DFT results

a-In-Zn-O (cation ratio In:Zn = 1:5), Zn atom (bonded to 4 O; 3.45 Å from the defect) at an O vacancy holding two H (charge +2; as one H on metal and a hydroxyl; the missing O was bonded to 4 Zn; nearest metals Zn at 1.9 Å, Zn at 2.0 Å, Zn at 2.2 Å, Zn at 2.4 Å and Zn at 2.7 Å) by LAK on r2SCAN geometries (remark: such values missed their lab check; a learned potential made the glass; the sign means little, as η is near 1) → ⁶⁷Zn quadrupolar coupling constant C_Q 22.2 MHz
a-In-Zn-O (cation ratio In:Zn = 1:2), Zn atom (bonded to 5 O at 1.99 to 2.29 Å), no defects, quench #6 by r2SCAN with semicore states (remark: such values missed their lab check; a learned potential made the glass; the sign means little, as η is near 1) → ⁶⁷Zn quadrupolar coupling constant C_Q 12.3 MHz
a-Ga-Zn-O (cation ratio Ga:Zn = 1:2), Zn atom (bonded to 4 O; 2.33 Å from the defect) at an O vacancy (charge +2; the missing O was bonded to 1 Ga and 3 Zn; nearest metals Zn at 2.3 Å, Zn at 2.4 Å, Zn at 2.7 Å, Ga at 3.0 Å and Ga at 3.5 Å) by HSE06 on r2SCAN geometries (remark: such values missed their lab check; a learned potential made the glass) → ⁶⁷Zn quadrupolar coupling constant C_Q -26.2 MHz
a-Ga-Zn-O (cation ratio Ga:Zn = 1:1), Zn atom (bonded to 5 O at 1.86 to 2.26 Å), no defects, quench #8 by r2SCAN with semicore states (remark: such values missed their lab check; a learned potential made the glass; the sign means little, as η is near 1) → ⁶⁷Zn quadrupolar coupling constant C_Q 25.1 MHz